Calculated properties

Sc2Cu4AlGa5 in Cmmm
functional: optB86b-vdW
remark: doubtful: it includes the strain energy of another functional's geometry
mixing enthalpy with respect to P6/mmm ScCu2Al3 and P6/mmm ScCu2Ga3: -7.756 meV/atom